{"compound": "LaNi2Si2", "space_group": "#139", "system": "r2SCAN structure", "method": "r²SCAN + spin-orbit coupling", "G/A (ballistic) across (001) [×10¹⁵ S/m²]": 0.622, "G/A (ballistic) across (100) [×10¹⁵ S/m²]": 0.612, "G/A (ballistic) across (110) [×10¹⁵ S/m²]": 0.586, "G/A (ballistic) across (101) [×10¹⁵ S/m²]": 0.653, "G/A (ballistic) across (111) [×10¹⁵ S/m²]": 0.617}
{"compound": "YAu2Si2", "space_group": "I4/mmm", "method": "TASK", "remark": "not checked against measurements", "G/A (ballistic) across (001) [×10¹⁵ S/m²]": 0.413, "G/A (ballistic) across (100) [×10¹⁵ S/m²]": 0.408, "G/A (ballistic) across (110) [×10¹⁵ S/m²]": 0.397, "G/A (ballistic) across (101) [×10¹⁵ S/m²]": 0.418, "G/A (ballistic) across (111) [×10¹⁵ S/m²]": 0.405, "average Sharvin conductance per unit area over all plane orientations [×10¹⁵ S/m²]": 0.419}
{"compound": "As2LaPd2", "space_group": "#139", "system": "r2SCAN structure", "method": "LAK", "G/A (ballistic) across (001) [×10¹⁵ S/m²]": 0.426, "G/A (ballistic) across (100) [×10¹⁵ S/m²]": 0.349, "G/A (ballistic) across (110) [×10¹⁵ S/m²]": 0.361, "G/A (ballistic) across (101) [×10¹⁵ S/m²]": 0.371, "G/A (ballistic) across (111) [×10¹⁵ S/m²]": 0.372}
{"compound": "LuPt", "space_group": "#62", "system": "r2SCAN structure, axes b < c < a", "method": "r²SCAN", "G/A (ballistic) across (001) [×10¹⁵ S/m²]": 0.400, "G/A (ballistic) across (100) [×10¹⁵ S/m²]": 0.504, "G/A (ballistic) across (010) [×10¹⁵ S/m²]": 0.581, "G/A (ballistic) across (110) [×10¹⁵ S/m²]": 0.558, "G/A (ballistic) across (101) [×10¹⁵ S/m²]": 0.433, "G/A (ballistic) across (011) [×10¹⁵ S/m²]": 0.500}
{"compound": "La4RuCd", "space_group": "F-43m", "system": "r2SCAN structure", "method": "GGA-PBEsol", "G/A (ballistic) across (001) [×10¹⁵ S/m²]": 0.177, "G/A (ballistic) across (110) [×10¹⁵ S/m²]": 0.178, "G/A (ballistic) across (111) [×10¹⁵ S/m²]": 0.178}
{"compound": "B2Mo2Ru", "space_group": "#58", "system": "r2SCAN structure, axes c < a < b", "method": "LAK", "G/A (ballistic) across (001) [×10¹⁵ S/m²]": 0.787, "G/A (ballistic) across (100) [×10¹⁵ S/m²]": 0.459, "G/A (ballistic) across (010) [×10¹⁵ S/m²]": 0.658, "G/A (ballistic) across (110) [×10¹⁵ S/m²]": 0.554, "G/A (ballistic) across (101) [×10¹⁵ S/m²]": 0.736, "G/A (ballistic) across (011) [×10¹⁵ S/m²]": 0.770}
{"compound": "Ag3BO3", "space_group": "R32", "system": "r2SCAN structure", "method": "GGA-PBEsol", "remark": "the lattice has imaginary phonons at 295 K in one or more functionals", "G/A (ballistic) across (0001) [×10¹⁵ S/m²]": 0.0990, "G/A (ballistic) across (10-10) [×10¹⁵ S/m²]": 0.0853, "G/A (ballistic) across (11-20) [×10¹⁵ S/m²]": 0.0856, "G/A (ballistic) across (10-11) [×10¹⁵ S/m²]": 0.0977}
{"compound": "LiLaSn2", "space_group": "Cmcm", "system": "r2SCAN structure, axes c < a < b", "method": "HSE", "G/A (ballistic) across (111) [×10¹⁵ S/m²]": 0.255}
{"compound": "GeRhTa", "space_group": "#62", "system": "r2SCAN structure, axes b < a < c", "method": "r²SCAN", "G/A (ballistic) across (111) [×10¹⁵ S/m²]": 0.123}
{"compound": "InLi2Pt", "space_group": "#216", "system": "r2SCAN structure", "method": "GGA-PBEsol", "G/A (ballistic) across (001) [×10¹⁵ S/m²]": 0.819, "G/A (ballistic) across (110) [×10¹⁵ S/m²]": 0.780, "G/A (ballistic) across (111) [×10¹⁵ S/m²]": 0.785}
{"compound": "HfOsP", "space_group": "#189", "system": "r2SCAN structure", "method": "r²SCAN + spin-orbit coupling", "G/A (ballistic) across (0001) [×10¹⁵ S/m²]": 0.594, "G/A (ballistic) across (10-10) [×10¹⁵ S/m²]": 0.249, "G/A (ballistic) across (11-20) [×10¹⁵ S/m²]": 0.243, "G/A (ballistic) across (10-11) [×10¹⁵ S/m²]": 0.517}
{"compound": "Bi2Ta3S6", "space_group": "P63/mcm", "system": "r2SCAN structure", "method": "HSE", "G/A (ballistic) across (0001) [×10¹⁵ S/m²]": 0.132, "G/A (ballistic) across (10-10) [×10¹⁵ S/m²]": 0.221, "G/A (ballistic) across (11-20) [×10¹⁵ S/m²]": 0.224, "G/A (ballistic) across (10-11) [×10¹⁵ S/m²]": 0.226}
{"compound": "Al5Mo", "space_group": "#182", "system": "r2SCAN structure", "method": "GGA-PBEsol", "G/A (ballistic) across (0001) [×10¹⁵ S/m²]": 0.275, "G/A (ballistic) across (10-10) [×10¹⁵ S/m²]": 0.309, "G/A (ballistic) across (11-20) [×10¹⁵ S/m²]": 0.314, "G/A (ballistic) across (10-11) [×10¹⁵ S/m²]": 0.296}
{"compound": "L12 Ag3Mg", "method": "TASK", "remark": "not checked against measurements", "G/A (ballistic) across (001) [×10¹⁵ S/m²]": 0.822, "G/A (ballistic) across (110) [×10¹⁵ S/m²]": 0.890, "G/A (ballistic) across (111) [×10¹⁵ S/m²]": 0.873, "average Sharvin conductance per unit area over all plane orientations [×10¹⁵ S/m²]": 0.863}
{"compound": "LuNi2Si2", "space_group": "#139", "method": "r²SCAN + spin-orbit coupling", "remark": "not checked against measurements", "G/A (ballistic) across (001) [×10¹⁵ S/m²]": 0.876, "G/A (ballistic) across (100) [×10¹⁵ S/m²]": 0.698, "G/A (ballistic) across (110) [×10¹⁵ S/m²]": 0.666, "G/A (ballistic) across (101) [×10¹⁵ S/m²]": 0.742, "G/A (ballistic) across (111) [×10¹⁵ S/m²]": 0.695, "average Sharvin conductance per unit area over all plane orientations [×10¹⁵ S/m²]": 0.770}
{"compound": "L12 Rh3Sc", "method": "r²SCAN", "remark": "not checked against measurements", "G/A (ballistic) across (001) [×10¹⁵ S/m²]": 1.03, "G/A (ballistic) across (110) [×10¹⁵ S/m²]": 0.989, "G/A (ballistic) across (111) [×10¹⁵ S/m²]": 0.990, "average Sharvin conductance per unit area over all plane orientations [×10¹⁵ S/m²]": 1.00}
{"compound": "ScRhSi", "space_group": "Pnma", "system": "r2SCAN structure, axes b < a < c", "method": "r²SCAN + spin-orbit coupling", "G/A (ballistic) across (111) [×10¹⁵ S/m²]": 0.319}
{"compound": "Ga2LuPd", "space_group": "#63", "system": "r2SCAN structure, axes a < c < b", "method": "r²SCAN", "G/A (ballistic) across (111) [×10¹⁵ S/m²]": 0.516}
{"compound": "LuNiSn4", "space_group": "#65", "system": "r2SCAN structure, axes a < c < b", "method": "GGA-PBEsol", "G/A (ballistic) across (001) [×10¹⁵ S/m²]": 0.428, "G/A (ballistic) across (100) [×10¹⁵ S/m²]": 0.498, "G/A (ballistic) across (010) [×10¹⁵ S/m²]": 0.202, "G/A (ballistic) across (110) [×10¹⁵ S/m²]": 0.494, "G/A (ballistic) across (101) [×10¹⁵ S/m²]": 0.456, "G/A (ballistic) across (011) [×10¹⁵ S/m²]": 0.425}
{"compound": "CuNi2Ti", "space_group": "#59", "system": "with the a axis shorter than b", "method": "r²SCAN", "remark": "not checked against measurements", "G/A (ballistic) across (001) [×10¹⁵ S/m²]": 0.438, "G/A (ballistic) across (100) [×10¹⁵ S/m²]": 0.779, "G/A (ballistic) across (010) [×10¹⁵ S/m²]": 0.737, "G/A (ballistic) across (110) [×10¹⁵ S/m²]": 0.711, "G/A (ballistic) across (101) [×10¹⁵ S/m²]": 0.629, "G/A (ballistic) across (011) [×10¹⁵ S/m²]": 0.558}
{"compound": "AgIn3Zr5", "space_group": "#193", "system": "r2SCAN structure", "method": "GGA-PBEsol", "G/A (ballistic) across (0001) [×10¹⁵ S/m²]": 0.607, "G/A (ballistic) across (10-10) [×10¹⁵ S/m²]": 0.285, "G/A (ballistic) across (11-20) [×10¹⁵ S/m²]": 0.283, "G/A (ballistic) across (10-11) [×10¹⁵ S/m²]": 0.525}
{"compound": "hexagonal Laves phase Ru2Sc", "method": "GGA-PBEsol", "remark": "not checked against measurements", "G/A (ballistic) across (0001) [×10¹⁵ S/m²]": 0.967, "G/A (ballistic) across (10-10) [×10¹⁵ S/m²]": 0.606, "G/A (ballistic) across (11-20) [×10¹⁵ S/m²]": 0.626, "G/A (ballistic) across (10-11) [×10¹⁵ S/m²]": 0.739, "average Sharvin conductance per unit area over all plane orientations [×10¹⁵ S/m²]": 0.772}
{"compound": "fluorite-type H2Nb", "system": "r2SCAN structure", "method": "LAK", "G/A (ballistic) across (001) [×10¹⁵ S/m²]": 0.958, "G/A (ballistic) across (110) [×10¹⁵ S/m²]": 0.922, "G/A (ballistic) across (111) [×10¹⁵ S/m²]": 0.912}
{"compound": "Ga2LaRh3", "space_group": "#191", "system": "r2SCAN structure", "method": "GGA-PBEsol", "G/A (ballistic) across (0001) [×10¹⁵ S/m²]": 0.952, "G/A (ballistic) across (10-10) [×10¹⁵ S/m²]": 0.387, "G/A (ballistic) across (11-20) [×10¹⁵ S/m²]": 0.383, "G/A (ballistic) across (10-11) [×10¹⁵ S/m²]": 0.846}